DFT results

compound; space group; case; method; ⁶⁹Ga quadrupolar coupling constant C_Q [MHz]; spin density integrated over the atom's Voronoi cell [electrons]
GaN; -; Nᵢ–Sc_Ga complex, charge 0, spin 1/2, about C1 symmetry, nucleus: Ga with 4 N at 1.93 to 1.96 Å, 4.48 Å from the atom with the most spin; r2SCAN on HSE06 geometries; 5.28; 0.003
beta-Ga2O3; C2/m; Ca on Ga's site next to Li on Ga's site, charge 0, spin 1/2, on the Ga site with 4 O at a mean 1.84 Å and the Ga site with 6 O at a mean 2.00 Å, about C1 symmetry, nucleus: Ga with 5 O at 1.87 to 2.04 Å, 3.95 Å from the atom with the most spin; r2SCAN on HSE06 geometries; 26.8; 0.001